Simulation summary

Task: estimate the transition-state theory on optB88-vdW//r²SCAN+rVV10 result for the reaction HfCl4 → HfCl3* + Cl* at a full inhibitor layer of hexafluoroacetylacetone (enol) (bound by Hhfac + OH* → C5HO2F6* + H2O; 2.5 per nm²), less one molecule per cell, on amorphous HfO2 with 6.7 OH/nm² (1.19 nm² surface unit cell, gas-phase pressure of 10 Pa) (remark: not checked against measurements; one patch of a glass that a learned potential made; the reference layer relaxed to a lower form; with estimated vibrations).
Answer: Arrhenius activation energy for reaction from the adsorbed state (250 °C) 0.42 eV, base-10 logarithm of the unimolecular rate constant from the adsorbed state in s⁻¹ at 250 °C 7.9, log10(k_−1/s⁻¹) for the reverse step at 250 °C 5.3 and log₁₀ of the forward reaction rate per surface site (s⁻¹) at 250 °C, back reaction ignored 4.1